DFT results

[DFT (r2SCAN)] AmO3Rb (Pm-3m, cubic): cell volume per atom = 15.6 A^3/atom
[r²SCAN+U shifted to the HSE06 gap] CoFeO5P (Pnma, orthorhombic): long-wavelength limit of the optical refractive index n∞ = 1.93, optical permittivity ε_opt = 3.71, index of refraction at 589 nm = 2.00, birefringence Δn at long wavelengths = 0.148, optical anisotropy Δn (589 nm) = 0.211, constringence = 14